We ran PET-OMat-S (machine-learned potential) on ordered Ge1.5Si1.5P4 (space group P-6) and found that its formation energy from the elements is 0.16 eV atom⁻¹.
When BaSb2O6 (space group P-31m) is calculated with MACE-MPA-0 (machine-learned potential), the formation energy from the elements is -2.09 eV atom⁻¹.
We ran PBE+D3(BJ) on In2Ga2Se3Te (space group P3m1) and found that its formation energy from the elements is -0.41 eV atom⁻¹.
We ran DFT (PBEsol) on CrNiSTe (space group P3m1) and found that its formation energy from the elements is -0.22 eV atom⁻¹.